compound & symmetry & case & functional & remark & total magnetic moment per atom [Bohr magnetons per atom] \\
\hline
TaCr$_{4}$Al$_{3}$ & P4/mmm & - & HSE06 & - & 1.2 \\
CoCu$_{5}$Al$_{4}$ & P3m1 & - & PBEsol & - & 0.2 \\
C10H12Br2CuN4O2 & P-1 & at 1 GPa & r2SCAN+D3(BJ) & - & 0.0 \\
ReF$_{6}$ & R$\bar{3}$ & at 2 GPa & HSE06+D3(BJ) & - & 0.1 \\
RhCo$_{6}$ & C2/m & +0.5% biaxial strain in the (001) plane & PBEsol & - & 1.5 \\
Sc$_{2}$MnAlO$_{6}$ & R3 & - & HSE06 & - & 0.4 \\
NaRhF6 & R-3 & +1% biaxial strain in the (0001) plane & r2SCAN & - & 0.2 \\
V2AlO6 & C2/m & on the lattice of V2InO6 & optPBE-vdW & - & 0.1 \\
Ta$_{3}$Co$_{7}$NiAl & P3m1 & - & HSEsol & doubtful: the cell isn't fully relaxed & 1.2 \\
Fe$_{8}$Co$_{4}$PbGe$_{3}$ & P$\bar{4}$3m & - & HSE06 & - & 1.8 \\
Fe$_{3}$Ru$_{2}$Pt$_{4}$Ni$_{3}$ & P2/m & - & r2SCAN & not the ground state & 1.3 \\
Rh6CuNiAl4 & I4/mmm & -2.4% biaxial strain in the (001) plane & PBEsol & - & 0.1 \\
Pt$_{5}$Ni$_{3}$ & Cmmm & spins ferromagnetic & WC & - & 0.3 \\
Y$_{2}$CoNi$_{4}$Si$_{3}$ & P$\bar{4}$m2 & -1% uniaxial strain along [100] & SOGGA & - & 0.2 \\
NbVBr$_{6}$ & P$\bar{3}$1m & on the lattice of NbVI6 & HSE06+D3(BJ) & - & 0.2 \\
FeCoB$_{2}$ & Amm2 & +3% biaxial strain in the (100) plane & r2SCAN & - & 0.3 \\
Fe$_{2}$MnNi & Fm$\bar{3}$m & - & HSE06 & - & 2.9 \\
FePd7 & Fm-3m & +2.25% biaxial strain in the (110) plane, other dimensions held & HSE06 & - & 0.7 \\
Mn$_{3}$Mg$_{3}$Se$_{2}$Te$_{4}$ & Cm & - & HSE06 & - & 1.2 \\
CoCu & Pmma & at 20 GPa & HSE06 & - & 1.0 \\
Mn$_{3}$P$_{4}$ & Immm & - & r2SCAN & - & 1.3 \\
In$_{2}$CuMnS$_{4}$ & Amm2 & - & PBEsol+SOC & - & 0.5 \\
MnHgTe2 & R-3m & spins parallel & SCAN+rVV10 & - & 0.8 \\
MnCo$_{4}$Fe$_{4}$ & I4/mmm & - & HSE06 & - & 2.7 \\
HfCr$_{2}$N & Immm & - & PBEsol & doubtful & 0.1 \\
NbFe$_{2}$ & Fd$\bar{3}$m & spins alternating (001) planes & LAK & - & 0.0 \\
GdVO$_{4}$ & P4/nbm & - & HSE06 & - & 1.2 \\
Cu$_{2}$SnO$_{4}$ & C2/m & - & OFR2 & - & 0.3 \\
MnPt$_{4}$Fe$_{5}$ & P4/m & - & PBEsol & doubtful & 1.9 \\
Ba2MnB2O6 & C2/m & spins alternating (110) planes & HSE06 & - & 0.0 \\
Cu2MnI4 & Fmm2 & on the lattice of Cu2CoI4 & HSE06 & - & 0.0 \\
Fe2Co4AlZn & P4/nmm & - & PBEsol & - & 1.2 \\